First-principles data

CuTa5 [P-1, no. 2]
functional: DFT (r2SCAN)
density of states within about 0.4 eV of the Fermi energy: 0.821 states/eV per atom

CoPt3 [Pm-3m, no. 221], point defect Rh_Co, 1 of 8 replaced
functional: hybrid DFT (HSE06)
density of states within about 0.4 eV of the Fermi energy: 0.549 states/eV per atom
electron spin polarization in an energy window around EF: -4.03 %
maximum spin magnetic moment on a single atom: 2.485 Bohr magnetons

aluminium, (0001) slab, ~14 Å thick, outermost Al replaced by Ti
functional: DFT (r2SCAN)
magnetization M: 0.52 μB per atom

Ag2CsHfRbSe4 [P2, no. 3], neutral point defect Va_Hf, periodic cell with 36 atoms
functional: r2SCAN+D3(BJ)
M_tot per cell: 2 Bohr magnetons
maximum spin magnetic moment on a single atom: 0.320 Bohr magnetons

AgPt7 [Fm-3m, no. 225], neutral point defect Va_Ag, platinum-rich, 32 atoms/cell
functional: PET-OMAD-S (machine-learned potential)
ΔEf: 0.59 eV

CaSnN2 [R-3m], (11-20) surface, 13.2 Å film
functional: hybrid DFT (HSE06)
ionization energy: 4.38 eV

Mo2NbW4(010) slab [Fmm2, no. 42], t_film = 8.9 Å
functional: DFT (r2SCAN)
density of states within about 0.2 eV of the Fermi energy: 0.725 states/eV per atom

BGeNaO4(100) slab [I-4, no. 82], t_film = 4.8 Å
functional: LAK
ionization energy: 6.11 eV

2H-VSe2 [P63/mmc], sheet, 3 layers
functional: r2SCAN+D3(BJ)-ATM
energy of cleavage: 0.33 J/m²

FeB-type hafnium monosilicide, neutral point defect Va_Hf, periodic cell with 32 atoms
functional: DFT (r2SCAN)
mean outward NN displacement Δr around the defect: -0.070 Å
largest displacement of a host atom: 0.103 Å

CdCu2GeS3Se(010) slab [Cm, no. 8], t_film = 3.9 Å
functional: hybrid DFT (HSE06)
surface formation energy: 0.43 J/m²

Pb3SSeTe [Imm2, no. 44]
functional: DFT (LDA)
computed maximum bandgap in the neighbourhood of the Fermi energy: 0.231 eV
computed E_gap (HOMO-LUMO): 0.231 eV

LaNbOP [P4/nmm, no. 129], point defect S_O, 1 of 8 replaced
functional: hybrid DFT (HSE06)
substitution energy: 4.24 eV

BeZnSiGeAs4 [I-4]
functional: DFT (r2SCAN)
reciprocal of the direction-averaged inverse hole effective mass: 0.187 mₑ
modulus of rigidity (Hill average): 52.84 GPa
aggregate Young's modulus Y (VRH): 129.3 GPa
c11: 127.9 GPa
c12: 52.28 GPa
c13: 52.70 GPa

Cs2PbS4Zn2 [C2/m, no. 12], point defect Te_S (3-fold site), 1 of 12 replaced
functional: GAM
remark: doubtful: it includes the strain energy of another functional's geometry
substitution energy: 0.60 eV

Co2Pt3Ni4 [C2/m]
functional: hybrid DFT (HSE06)
volume per atom: 13.2 A^3/atom